Simulation summary

| Formula | Case | Theory | Remark | Migration barrier of the pair of substitutional Sn and a vacancy on Cu sites (along [-101]) [eV] | Migration barrier of the pair of substitutional Sn and a vacancy on Cu sites (along [1-21]) [eV] |
|---|---|---|---|---|---|
| lateral Sn diffusion within the coincidence-lattice interface of Cu(111) on Ti-terminated TiN(111) | 4:3 heterointerface supercell, azimuthal angle 30°, misfit strain of -2.4% and -2.4% accommodated in TiN | DFT (r2SCAN) | this method missed its lab check; an idealized interface | 1.10 | 1.10 |